We ran PBE on tetragonal PtIr2TmB (space group No. 123) and found that its bulk modulus B$_0$ is 212 GPa.

We ran r2SCAN on scheelite LLF and found that its theoretical E$_g$^dir is 8.07 eV. In experiments on it, the band gap is 11.0 eV (scheelite).

When orthorhombic HfTe$_2$Se$_3$ (space group Cmcm, no. 63) is calculated with r2SCAN, the atomic volume is 31.0 Å³ per atom.

We ran r2SCAN+U on cubic CrLiRb$_2$F$_6$ (space group Fm-3m, no. 225) and found that its atomic volume is 13.6 Å³ per atom.

We ran r2SCAN on cubic Li$_2$KP (space group Fm-3m, no. 225) and found that its atomic volume is 18.3 Å³ per atom.

When rhombohedral potassium azide (space group R-3m, no. 166) is calculated with HSE06, the formation energy from the elements is -0.06 eV/atom. Measurements on KN3 (I4/mcm) find a formation enthalpy of -1.4 kJ/mol, or -0.00363 eV/atom (298 K).

When orthorhombic InRbH$_2$ (space group Pnma, no. 62) is calculated with r2SCAN, the net spin moment is 0.00 μ_B/atom.

When tetragonal CdFeCsAs$_2$ (space group P4/nmm, no. 129) is calculated with r2SCAN, the maximum local magnetic moment is 2.99 μB, the μ$_{0M}$ is 0.00 T, the magnitude of the spin polarisation P at the Fermi energy is 0.0 % and the FM stabilisation energy against the most favourable competing order is -307 meV per magnetic atom.

When monoclinic TaGdB$_3$ (space group P2$_1$/m, no. 11) is calculated with PBE, the formation energy from the elements is -0.62 eV/atom.

We ran r2SCAN on trigonal Be$_3$CuCo$_2$ (space group P-3m1, no. 164) and found that its bulk modulus B$_0$ is 196 GPa.

When tetragonal ZnLi$_6$O$_4$ (space group P4$_2$/nmc, no. 137) is calculated with r2SCAN, the atomic volume is 8.8 Å³ per atom.

We ran r2SCAN on triclinic HfTh$_2$Y$_4$O$_{12}$ (space group P-1, no. 2) and found that its atomic volume is 14.3 Å³ per atom.